Relaxed structures from a DFT study of the bcc Mo(110) / Mo-terminated A15 Mo3Si(001) junction

They can include metastable forms and reference structures, such as a clean host or a free molecule. Learned potentials proposed many of the starting structures, and made any amorphous part.

One of the parted halves (Mo78Si24), relaxed in r2SCAN with the first 48 atoms held:
102
Lattice="10.9177 0 0 4.0033 12.984 0 0 0 34" pbc="T T F"
Mo 4.005 0.809 22.396
Si 10.541 1.347 22.396
Mo 6.16 1.886 22.396
Mo 8.311 2.973 22.396
Si 3.93 3.511 22.396
Mo 10.466 4.05 22.396
Mo 1.7 5.137 22.396
Si 8.236 5.675 22.396
Mo 3.855 6.214 22.396
Mo 6.006 7.301 22.396
Si 12.543 7.839 22.396
Mo 8.162 8.378 22.396
Mo 10.313 9.465 22.396
Si 5.932 10.003 22.396
Mo 12.468 10.542 22.396
Mo 3.701 11.629 22.396
Si 10.238 12.167 22.396
Mo 5.857 12.706 22.396
Mo 8.388 0.266 23.62
Mo 1.777 2.429 23.62
Mo 6.083 4.593 23.62
Mo 10.39 6.757 23.62
Mo 3.778 8.921 23.62
Mo 8.085 11.085 23.62
Mo 0.198 0.264 24.845
Si 2.929 0.266 24.845
Mo 5.66 0.267 24.845
Mo 4.505 2.428 24.845
Si 7.236 2.429 24.845
Mo 9.966 2.431 24.845
Mo 3.355 4.595 24.845
Mo 8.811 4.592 24.845
Si 11.542 4.593 24.845
Mo 2.2 6.756 24.845
Si 4.931 6.757 24.845
Mo 7.661 6.759 24.845
Mo 6.506 8.92 24.845
Si 9.237 8.921 24.845
Mo 11.968 8.923 24.845
Mo 5.357 11.087 24.845
Mo 10.813 11.084 24.845
Si 13.544 11.085 24.845
Mo 8.388 0.266 26.071
Mo 1.777 2.429 26.071
Mo 6.083 4.593 26.071
Mo 10.39 6.757 26.071
Mo 3.778 8.921 26.071
Mo 8.085 11.085 26.071
Mo 9.514 2.073 15.737
Mo 3.448 1.516 16.11
Mo 0.903 2.781 16.116
Mo 8.366 12.547 16.291
Mo 5.971 4.596 16.413
Mo 10.351 6.714 16.416
Mo 3.841 8.877 16.427
Si 12.547 7.812 17.35
Si 8.169 5.689 17.366
Mo 8.117 2.993 17.496
Si 3.891 3.578 17.526
Mo 3.834 6.234 17.55
Mo 6.022 7.289 17.542
Si 5.987 9.991 17.452
Si 10.637 1.148 17.639
Mo 5.779 1.7 17.581
Mo 10.321 4.118 17.559
Mo 1.661 5.168 17.584
Mo 8.173 8.379 17.616
Mo 10.368 9.443 17.614
Mo 12.539 10.492 17.631
Mo 3.829 11.547 17.632
Si 10.434 12.102 17.603
Mo 6.019 12.81 17.638
Mo 8.415 0.282 18.531
Mo 1.768 2.444 18.541
Mo 8.104 11.1 18.513
Mo 6.046 4.584 18.735
Mo 10.379 6.775 18.737
Mo 3.798 8.905 18.734
Si 7.233 2.401 19.906
Mo 9.965 2.447 19.943
Mo 3.342 4.593 19.949
Si 11.536 4.581 19.94
Mo 2.191 6.768 19.944
Si 4.935 6.751 19.943
Mo 7.657 6.76 19.931
Mo 11.988 8.915 19.942
Mo 0.227 0.269 19.999
Si 2.962 0.278 19.956
Mo 5.671 0.27 19.974
Mo 4.515 2.439 19.973
Mo 8.777 4.604 19.961
Mo 6.496 8.919 19.956
Si 9.238 8.943 19.959
Mo 5.375 11.072 19.963
Mo 10.824 11.081 19.976
Si 13.553 11.106 19.96
Mo 8.397 0.272 21.059
Mo 1.772 2.43 21.097
Mo 8.091 11.087 21.073
Mo 6.07 4.589 21.186
Mo 10.39 6.757 21.184
Mo 3.78 8.921 21.179

One of the parted halves (Mo78Si24), relaxed in r2SCAN with the first 48 atoms held:
102
Lattice="10.9177 0 0 4.0033 12.984 0 0 0 34" pbc="T T F"
Mo 4.005 0.809 22.396
Si 10.541 1.347 22.396
Mo 6.16 1.886 22.396
Mo 8.311 2.973 22.396
Si 3.93 3.511 22.396
Mo 10.466 4.05 22.396
Mo 1.7 5.137 22.396
Si 8.236 5.675 22.396
Mo 3.855 6.214 22.396
Mo 6.006 7.301 22.396
Si 12.543 7.839 22.396
Mo 8.162 8.378 22.396
Mo 10.313 9.465 22.396
Si 5.932 10.003 22.396
Mo 12.468 10.542 22.396
Mo 3.701 11.629 22.396
Si 10.238 12.167 22.396
Mo 5.857 12.706 22.396
Mo 8.388 0.266 23.62
Mo 1.777 2.429 23.62
Mo 6.083 4.593 23.62
Mo 10.39 6.757 23.62
Mo 3.778 8.921 23.62
Mo 8.085 11.085 23.62
Mo 0.198 0.264 24.845
Si 2.929 0.266 24.845
Mo 5.66 0.267 24.845
Mo 4.505 2.428 24.845
Si 7.236 2.429 24.845
Mo 9.966 2.431 24.845
Mo 3.355 4.595 24.845
Mo 8.811 4.592 24.845
Si 11.542 4.593 24.845
Mo 2.2 6.756 24.845
Si 4.931 6.757 24.845
Mo 7.661 6.759 24.845
Mo 6.506 8.92 24.845
Si 9.237 8.921 24.845
Mo 11.968 8.923 24.845
Mo 5.357 11.087 24.845
Mo 10.813 11.084 24.845
Si 13.544 11.085 24.845
Mo 8.388 0.266 26.071
Mo 1.777 2.429 26.071
Mo 6.083 4.593 26.071
Mo 10.39 6.757 26.071
Mo 3.778 8.921 26.071
Mo 8.085 11.085 26.071
Mo 8.388 0.267 16.394
Mo 1.777 2.429 16.394
Mo 6.083 4.597 16.394
Mo 10.39 6.759 16.394
Mo 3.779 8.922 16.394
Mo 8.083 11.088 16.394
Si 10.541 1.349 17.367
Si 3.93 3.513 17.367
Si 8.237 5.676 17.366
Si 12.543 7.84 17.366
Si 5.932 10.005 17.366
Si 10.238 12.169 17.366
Mo 4.02 0.805 17.54
Mo 6.144 1.893 17.539
Mo 8.327 2.969 17.538
Mo 10.451 4.056 17.539
Mo 1.716 5.133 17.538
Mo 3.84 6.22 17.541
Mo 6.022 7.297 17.538
Mo 8.146 8.385 17.54
Mo 10.329 9.461 17.539
Mo 12.453 10.548 17.54
Mo 3.717 11.625 17.539
Mo 5.841 12.712 17.538
Mo 8.388 0.266 18.71
Mo 1.777 2.43 18.711
Mo 6.083 4.594 18.711
Mo 10.389 6.758 18.71
Mo 3.778 8.922 18.71
Mo 8.085 11.086 18.71
Mo 0.195 0.27 19.922
Si 2.929 0.266 19.934
Mo 5.663 0.263 19.923
Mo 4.501 2.433 19.923
Si 7.236 2.43 19.934
Mo 9.969 2.427 19.923
Mo 3.358 4.59 19.923
Mo 8.808 4.597 19.923
Si 11.542 4.594 19.934
Mo 2.196 6.761 19.923
Si 4.931 6.758 19.934
Mo 7.664 6.754 19.922
Mo 6.503 8.925 19.922
Si 9.237 8.922 19.934
Mo 11.971 8.918 19.922
Mo 5.36 11.082 19.922
Mo 10.809 11.09 19.922
Si 13.544 11.086 19.934
Mo 8.388 0.266 21.17
Mo 1.777 2.43 21.17
Mo 6.083 4.594 21.17
Mo 10.389 6.758 21.17
Mo 3.778 8.922 21.17
Mo 8.085 11.085 21.17
